Computed values

## HgLi₂O₄Si (space group I4̄2m, #121)
r2SCAN results
volumetric mass density: 5.74 g/cm^3
cohesive energy (E_coh): 4.59 eV/atom

## Ca₂MgNSn (space group P4/mmm, #123)
r²SCAN+rVV10 results
volumetric mass density: 3.78 g/cm^3
cohesive energy (E_coh): 3.76 eV/atom
Fermi-level density of states: 0.35 per eV per atom

## NiRh₂Se₄ (space group C2/m, #12)
r2SCAN results
volumetric mass density: 7.48 g/cm^3
ΔE vs. competing phases: 49 meV/atom
cohesive energy (E_coh): 4.10 eV/atom
Fermi-level density of states: 0.31 per eV per atom

## Cu₄Se₃Tl (space group P4/mmm, #123)
r²SCAN+rVV10 results
volumetric mass density: 7.62 g/cm^3
ΔE vs. competing phases: 20 meV/atom
cohesive energy (E_coh): 3.61 eV/atom
Fermi-level density of states: 0.33 per eV per atom

## BeMnO₄Si (space group Pc, #7)
r²SCAN+U results
volumetric mass density: 3.35 g/cm^3

## cubic Laves phase Mn₂Zr
PBE results
volumetric mass density: 7.73 g/cm^3
ΔE vs. competing phases: -76 meV/atom
cohesive energy (E_coh): 4.85 eV/atom
Fermi-level density of states: 0.87 per eV per atom

## Fe₂O₄Pd (space group I4₁/amd, #141)
r²SCAN+U results
volumetric mass density: 5.82 g/cm^3
ΔE vs. competing phases: 273 meV/atom
Fermi-level density of states: 0.45 per eV per atom

## O₄OsTl (space group I4₁/a, #88)
r2SCAN results
volumetric mass density: 7.03 g/cm^3
cohesive energy (E_coh): 4.62 eV/atom
Fermi-level density of states: 0.07 per eV per atom

## Ag₃O₄ (space group P2₁/c, #14)
PBE results
volumetric mass density: 6.60 g/cm^3
ΔE vs. competing phases: 57 meV/atom
cohesive energy (E_coh): 2.90 eV/atom
Fermi-level density of states: 0.60 per eV per atom

## F₅NiTl (space group C2/c, #15)
r²SCAN+U results
volumetric mass density: 6.13 g/cm^3
ΔE vs. competing phases: 74 meV/atom

## AlCNb₂ MAX phase (space group P6₃/mmc, #194)
r2SCAN results
volumetric mass density: 6.41 g/cm^3
ΔE vs. competing phases: 1 meV/atom
cohesive energy (E_coh): 6.61 eV/atom
Fermi-level density of states: 0.39 per eV per atom
expt.: density 6.34 g/cm³ (polycrystal)

## Ho₃Tl₅ (space group Cmcm, #63)
PBE results
volumetric mass density: 11.67 g/cm^3
ΔE vs. competing phases: -11 meV/atom
Fermi-level density of states: 0.57 per eV per atom